Computed values

formula & case & functional & remark & height of N above the clean surface's top atoms [Å] & distance from N to the nearest Si [Å] & distance from N to the nearest Ti [Å] & distance from N to the nearest other N of the layer [Å] & Bader charge of N [e] \\
\hline
interstitial N in the subsurface region of the Si/Ti-terminated C54 TiSi$_2$(131) surface & axes a < b < c, the most weakly bound atom of an adsorbed layer of 9.5 N atoms/nm² (7 per cell), with the others left on the surface, most stable site up to 2.15 Å deep & rev-vdW-DF2 & the layer reconstructs the surface, and other reconstructions may be lower & -0.34 & 1.76 & 2.07 & 2.69 & -2.02 \\